DFT results

| compound | space group | system | theory | remark | E_int − E_min, with E_int for the true interstitial and E_min for the lowest-energy form, on a host site [eV] |
|---|---|---|---|---|---|
| Ta4N5 | I4/m | Bi migration by the interstitial mechanism | PBEsol on r2SCAN geometries | not checked against measurements | 0.66 |
| HfB2 | P6/mmm | W migration by the interstitial mechanism | optB86b-vdW on r2SCAN geometries | not checked against measurements | 0.71 |